First-principles data

When TaW5As6 (Amm2, No. 38) is calculated with r²SCAN, the mean nearest-neighbour (NN) distance of tantalum for a coordination number of 5 is 2.589 angstrom.